First-principles data

- Ba2OTe (space group P4/nmm), O on Te's site: r2SCAN+rVV10 with HSE06 band edges N_unpaired (q = +1) 1, N_unpaired (q = 0) 0.00
- K₄B₁₀O₁₅(OH)₄ (space group C2/c), potassium vacancy, 8f site, fractional coordinates 0.22, 0.39, 0.35: r2SCAN with HSE06 band edges (remark: further charges may be stable) N_unpaired (q = 0) 1, N_unpaired (q = -1) 0.00
- Cd₃BeS₄ (space group I4̄2m), cadmium vacancy, Wyckoff site 2a, x = 0, y = 0, z = 0: r2SCAN with HSE06 band edges N_unpaired (q = +2) 0.00, N_unpaired (q = -1) 1, N_unpaired (q = -2) 0.00
- K4Er3ScO8 (space group R-3m), N on O's site, site 18h at 0.16 0.84 0.56: r2SCAN with HSE06 band edges N_unpaired (q = +3) 0.00, N_unpaired (q = +1) 2, N_unpaired (q = 0) 1, N_unpaired (q = -1) 0.00
- CsLiHgTe₂ (space group I4̄m2), tellurium vacancy: r2SCAN+rVV10 with HSE06 band edges N_unpaired (q = +2) 0.00, N_unpaired (q = 0) 0.00, N_unpaired (q = -1) 1, N_unpaired (q = -2) 0.00
- Rb2Zn2AsP (space group P-6m2), O on P's site: r2SCAN+rVV10 with HSE06 band edges (remark: further charges may be stable) N_unpaired (q = +1) 0.00, N_unpaired (q = 0) 1
- SrSi₇N₁₀ (space group Pc), silicon-on-nitrogen antisite defect, Wyckoff site 2a, x = 0.2, y = 0.16, z = 0.33: r2SCAN with HSE06 band edges (remark: further charges may be stable) N_unpaired (q = +3) 0.00, N_unpaired (q = +2) 1, N_unpaired (q = +1) 0.00, N_unpaired (q = 0) 1, N_unpaired (q = -1) 0.00
- zincospiroffite (Zn₂Te₃O₈), native tellurium interstitial: r2SCAN with HSE06 band edges (remark: further charges may be stable) N_unpaired (q = +4) 0.00, N_unpaired (q = +2) 0.00, N_unpaired (q = 0) 0.00, N_unpaired (q = -1) 1, N_unpaired (q = -2) 0.00